Simulation summary

According to r2SCAN meta-GGA, B$_2$NiSc in Pnma, #62 (non-spin-polarized) has an E$_{form}$ of -0.66 eV per atom. According to r2SCAN meta-GGA, Nb2F9 in P1 has an E$_{form}$ of -3.23 eV per atom.